tetragonal K2ZrWO6 (P4/mmm), +4.5% shear deformation between [110] and [001]
functional: DFT (r2SCAN)
mean distance to the nearest neighbour: 2.124 Å
shortest distance from O to its first shell of neighbours: 1.862 Å
longest distance from O to its first shell of neighbours: 2.017 Å

trigonal LaBiGa2O6 (P-3m1), using the LaBiAl2O6 cell parameters
functional: DFT-PBE
mean distance to the nearest neighbour: 2.009 Å
mean distance from the Ga site to its 2 nearest neighbours: 1.857 Å

orthorhombic Al2TaNbO8 (Pnc2), ε_biax = +1.5% in the (100) plane, all other strains zero
functional: DFT (r2SCAN)
mean distance to the nearest neighbour: 1.899 Å
shortest distance from Al to its first shell of neighbours: 1.889 Å
longest distance from Al to its first shell of neighbours: 1.962 Å

tetragonal KLaSn2O6 (P4/mmm), ε_biax = +1.6% in the (100) plane, all other strains zero
functional: DFT-PBEsol
mean distance to the nearest neighbour: 2.209 Å
shortest distance from La to its first shell of neighbours: 2.697 Å
longest distance from La to its first shell of neighbours: 2.885 Å

defect chalcopyrite CdIn2Se4 (I-4), ε_biax = +3.6% in the (100) plane, all other strains zero
functional: DFT-PBE
mean distance to the nearest neighbour: 2.669 Å
shortest distance from In to its first shell of neighbours: 2.659 Å
longest distance from In to its first shell of neighbours: 2.662 Å

Pb2SrCl6 (I4/mmm), on the lattice of Pb2CaCl6
functional: DFT-PBE
mean distance to the nearest neighbour: 2.777 Å
mean distance from the Sr site to its 6 nearest neighbours: 2.791 Å

orthorhombic NaSi2N3 (Cmc21), +3.38% shear deformation between [100] and [001]
functional: DFT-PBEsol
mean distance to the nearest neighbour: 1.829 Å
shortest distance from Na to its first shell of neighbours: 2.401 Å
longest distance from Na to its first shell of neighbours: 2.595 Å

trigonal Sn2GeTe3 (P-3m1), uniaxial ε_[1-100] = +2.4%, ε_⊥ = 0
functional: DFT-PBE
mean distance to the nearest neighbour: 3.121 Å
shortest distance from Te to its first shell of neighbours: 3.050 Å
longest distance from Te to its first shell of neighbours: 3.230 Å